Simulation summary

## Cu2MgSiSe4 (Pmn21)
r2SCAN results
dimensionless Fröhlich coupling strength for electrons: 0.254
conduction-band polaron binding energy: 9.1 meV
electron-polaron mass m$_{pol}$: 0.18 m0
hole Fröhlich coupling constant: 0.566
polaron binding energy E$_{p}$ (holes): 21 meV
⟨ħω_LO⟩: 36 meV

## Li2Si2O5 (Pbcn), at 600 K
r2SCAN results
third-order force as a percentage of the second-order force for classical thermal displacements: 20
four-phonon scattering as a percentage of all scattering of heat-carrying phonons: 24
percentage contribution of tunneling to thermal conductivity: 25

## Nb2RuPtSn2 (I-42d)
r2SCAN results
1D u$_{rms}$(Nb) at 298 K: 0.061 angstrom
1D u$_{rms}$(Ru) at 298 K: 0.060 angstrom
1D u$_{rms}$(Pt) at 298 K: 0.062 angstrom
1D u$_{rms}$(Sn) at 298 K: 0.066 angstrom

## Hg2SnSe4 (I-4)
r2SCAN+SOC results
remark: The undoped crystal's own electrons and holes change the coefficient by 10 μV/K or more up to 10¹⁸ per cm³ at 600 K and up to 10¹⁹ at 900 K, and the second set's often at heavier doping and lower temperature too. Those values, of which some even have their sign reversed, hang on the gap, and on giving electrons and holes the same relaxation time. r2SCAN usually makes a gap too narrow. HSE06 gives these bands a gap of 0.91 eV
Seebeck coefficient S$_{a}$ of the undoped material at 300 K: -615 μV K⁻¹
Seebeck coefficient S$_{a}$ of the undoped material at 600 K: -330 μV K⁻¹
Seebeck coefficient S$_{a}$ of the undoped material at 900 K: -219 μV K⁻¹
Seebeck coefficient S$_{c}$ of the undoped material at 300 K: -660 μV K⁻¹
Seebeck coefficient S$_{c}$ of the undoped material at 600 K: -326 μV K⁻¹
Seebeck coefficient S$_{c}$ of the undoped material at 900 K: -214 μV K⁻¹